First-principles data

[scalar-relativistic MP2] an isolated pair of neutral Ti and V atoms, lowest electronic state found, relative to the separate atoms (remark: not checked against measurements): pair interaction energy at an interatomic distance of 0.6 Å = 529.5 eV, pair interaction energy at an interatomic distance of 0.7 Å = 282.6 eV, pair interaction energy at an interatomic distance of 0.8 Å = 159.5 eV, pair interaction energy at an interatomic distance of 0.9 Å = 94.75 eV, pair interaction energy at an interatomic distance of 1 Å = 54.39 eV
[HSE06 on r2SCAN geometries] InGaZnO4 in a low-density amorphous state at 5.24 g/cm³, Ga atom (bonded to 4 O; 3.15 Å from the defect) at an O vacancy holding one H (charge -1; as H on metal; the missing O was bonded to 1 In and 2 Zn; nearest metals Zn at 1.9 Å, In at 2.4 Å, Zn at 2.8 Å, Ga at 3.2 Å and Ga at 3.4 Å) (remark: such values missed their lab check; a learned potential made the glass; metals trap two of the electrons, and in HSE06 such forms are almost never as stable as charge +1; the sign means little, as η is near 1): ⁷¹Ga QCC (C_Q) = -13.3 MHz
[PBEsol on rescaled r2SCAN geometries (VASP)] GaAs in F-43m, Te_As at the (111) intrinsic stacking fault, +1 charge state, referenced to the corresponding bulk site on the energetically favored side of the polar fault (remark: not checked against measurements; uncertain by about 0.005 eV from the potential step across the fault): relative defect energy ΔE at a hexagonal (h) site 0.4 Å from the fault mid-plane towards the anion-polar face = -0.044 eV, site energy ΔE in a hexagonal (h) stacking environment, 2.9 Å from the centre of the planar defect towards the cation-terminated face = -0.029 eV
[rev-vdW-DF2] decomposition of adsorbed Al(N(CH3)2)2F to adsorbed Al(N(CH3)2)2 and adsorbed F on IrAl(110) terminated by both Al and Ir (remark: this method missed its lab check): intrinsic activation energy of the surface step, from the adsorbed reactant = 1.10 eV, transition-state energy relative to the gas-phase reactant = -1.88 eV
[r2SCAN-D4//ωB97X-D3(BJ)] dissociative attachment process e + ReO3F → F + ReO3⁻ in the gas phase (remark: not checked against measurements): 0 K thermochemical limit for the reaction = 2.41 eV
[ωB97M-V//ωB97X-D3(BJ)] reactant-side complex (gas-phase protolysis, NbF5 + CH3OH → Nb(CH3O)F4 + HF), singlet state (remark: not checked against measurements): enthalpy at 298 K with respect to the infinitely separated reactants = -95.1 kJ mol⁻¹
[ωB97M-V//PBE0-D3(BJ)] gas-phase reaction Ge(nacnac)2 → Ge(nacnac) + nacnac, nacnac: N,N'-dimethyl-2,4-pentanediiminato (remark: not checked against measurements; spin-contaminated; a ground state's spin is unsure): bond dissociation enthalpy at 298 K = 125.3 kJ mol⁻¹, G(products) − G(reactants) at 298 K and 1 bar = 58 kJ mol⁻¹, G(products) − G(reactants) at 500 K and 1 bar = 11 kJ mol⁻¹, G(products) − G(reactants) at 700 K and 1 bar = -36 kJ mol⁻¹
[r2SCAN+rVV10//rev-vdW-DF2] SiH2CH3 adsorbed on the Si-terminated NbSi2(10-12) surface (remark: the same calculation in rev-vdW-DF2 missed its lab check): formation energy w.r.t. CH4(g) + SiH4(g) + H2(g) = -0.88 eV
[ωB97M-V//r2SCAN+rVV10] amorphous Ta2O5 with 4.7 OH per 100 Å² of surface, reaction OH* + BuPO3H2 → O2P(OH)Bu* + H2O (BuPO3H2 = butylphosphonic acid), A = 1.27 nm² per cell (remark: not checked against measurements; one patch of a glass that a learned potential made; the slab has a lower form): final-state energy with products adsorbed, relative to reactants at infinite separation = -2.23 eV, reaction energy including product desorption, relative to the separated reactants = -0.93 eV, byproduct desorption energy, E_des = 1.30 eV
[r2SCAN on HSE06 geometries] anatase (TiO2), substitutional iron on the titanium site, charge -1, spin 5/2, about D2d symmetry, nucleus: Ti with 6 O at 1.87 to 1.99 Å, 3.75 Å from the atom with the most spin, mean of 4 alike (remark: not checked against measurements): nuclear quadrupole coupling constant C_Q of ⁴⁷Ti = -12.5 MHz
[DFT (r2SCAN)] amorphous multicomponent oxide with In, Ga and Zn cations in a mole ratio of 3:1:1, O vacancy (charge +1; the missing O was bonded to 2 In and 1 Ga; nearest metals Ga at 1.8 Å, In at 2.0 Å, In at 2.9 Å, In at 3.3 Å and Zn at 3.3 Å) (remark: not checked against measurements; a learned potential made the glass; this form is never the stable one in HSE06): standard deviation σ of the entire In, Ga and H hyperfine pattern in ESR = 209.7 mT, standard deviation of the complete electron paramagnetic resonance line shape from hyperfine coupling to all indium, gallium and hydrogen nuclei but the single largest contributor = 47.1 mT, spin participation ratio (as a fraction of a cell of about 170 atoms) = 0.057
[transition-state theory on r2SCAN+rVV10 with PBEsol's prefactor] single ruthenium adatom at the B-type step edge, with its triangular microfacet, on platinum (111) (remark: this method missed its lab check on barriers; the slab's magnetism may be an artefact): terrace hopping rate per path at 25 °C = 6.3e+08 s⁻¹, terrace hopping rate per path at 100 °C = 3.4e+09 s⁻¹, terrace hopping rate per path at 250 °C = 2.4e+10 s⁻¹, terrace hopping rate per path at 400 °C = 6.9e+10 s⁻¹
[r2SCAN+rVV10//rev-vdW-DF2] the reaction SiCl2CH2CHCH2* → SiClCH2CHCH2* + Cl* on Si-terminated MnP-type RhSi(011) (axes b < a < c) (remark: not checked against measurements): Δ_rE for separately adsorbed species = -0.42 eV
[harmonic transition-state theory on RPBE//rev-vdW-DF2] surface reaction NH2NH_ads → NHNH_ads + H_ads on single-crystal Ir(111): log10(k_1/s⁻¹), forward step, T = 200 °C = 3.8, log10(k_1/s⁻¹), forward step, T = 300 °C = 5.5, log10(k_1/s⁻¹), forward step, T = 400 °C = 6.7, 300 °C reverse rate constant per site at unit coverages, log10(k/s⁻¹) = 4.9
[r2SCAN+rVV10] pristine monolayer hexagonal BN (h-BN), free-standing, with a single tantalum atom on it, at the energy maximum along the penetration reaction coordinate: out-of-plane distance from the center plane of the sheet = 0.93 Å, net atomic charge of Ta from Bader analysis = 1.51 e, Hirshfeld atomic spin moment, Ta = 0.91 μB, net spin moment = 1 μB, d_min(Ta–N) = 1.96 Å, d_min(Ta–B) = 2.03 Å
[RPBE//rev-vdW-DF2] MoF5* → MoF4* + F* on the Mo/N-terminated β-Mo2N(001) surface (remark: this method puts whole depositions too far uphill): Δ_rE for separately adsorbed species = -0.28 eV
[RPBE//rev-vdW-DF2] surface reaction CH3C(CH3)OH_ads → CH3C(CH2)OH_ads + H_ads on single-crystal Cu(111) (remark: not checked against measurements): Δ_rE for separately adsorbed species = -0.34 eV
[r2SCAN+rVV10//rev-vdW-DF2] the reaction CH3C(C)CH2* → CH3C(C)CH* + H* on Al/Ni-terminated NiAl(110) (remark: the same calculation in rev-vdW-DF2 missed its lab check): intrinsic activation energy of the surface step, from the adsorbed reactant = 1.08 eV
[DFT (r2SCAN)] S substituting for Ni at the coincidence interface of Pnma NiSi(010) with Ta-terminated WC-type TaN(0001), on the highest-compression Ni site, 1 solute per 1.42 nm², 5:19 surface-cell ratio, 7.4° in-plane rotation, TaN under 3.5% and -3% strain (remark: not checked against measurements; an idealized interface, with no sites tried inside the TaN): energy change on moving the solute from a substitutional site in bulk NiSi to the segregation site = -1.24 eV
[PBEsol on r2SCAN geometries] Al atom inserted into amorphous Zn2SiO4, defect charge +1, ensemble average over cells (remark: not checked against measurements; a learned potential made the glass): barrier to diffuse 10 Å from its lowest-energy site = 3.52 eV
[transition-state theory on optB88-vdW//r2SCAN+rVV10] amorphous Al2O3 with 7.2 OH per 100 Å² of surface, reaction Mo(CO)6 → Mo(CO)5* + CO at a full inhibitor layer of isopropanol (bound by iPrOH + OH* → C3H7O* + H2O; 3.6 per nm²), less one molecule per cell,, surface cell area 1.11 nm², p = 10 Pa (remark: not checked against measurements; one patch of a glass that a learned potential made; the slab has a lower form; with estimated vibrations): log10[k(250 °C)/s⁻¹] for the adsorbed precursor state reacting = -3.0
[r2SCAN+rVV10//rev-vdW-DF2] carbon-depositing step CCO* → CO* + C* on the (111) face of nickel (remark: not checked against measurements): Δ_rE for separately adsorbed species = -0.11 eV
[transition-state theory on optB88-vdW//r2SCAN+rVV10 (no better than guessing on published processes)] bare Cu(111) versus amorphous SiO2 with 4.1 OH per nm², initial uptake of MoCl5 after the inhibitor pyridine (100 Pa; a layer with a one-molecule gap in each cell wherever it stays), precursor at 10 Pa (remark: r2SCAN+rVV10 missed its lab check on sticking probabilities; first steps on ideal surfaces, not a film's selectivity; one patch of a glass that a learned potential made; the slab has a lower form; this approach missed its lab check on selectivity): log10[uptake rate on Cu(111) / uptake rate on SiO2] at 250 °C = 0.0, log10[uptake rate on Cu(111) / uptake rate on SiO2] at 400 °C = 0.4, log10[uptake rate on Cu(111) / uptake rate on SiO2] at 550 °C = 0.3
[PBE0-D3(BJ)/SMD//B3LYP-D4 with 12 explicit outer waters] ligand exchange reaction [Al(H2O)6]³⁺ + CHO2⁻ → [Al(CHO2)(H2O)5]²⁺ + H2O in water, ligand, in any protonation state: formate (remark: the same calculation in ωB97M-V/SMD missed its lab check; the method's mean absolute error on like measurements is 2.2 log units): log₁₀ K_bind (25 °C) = 2.0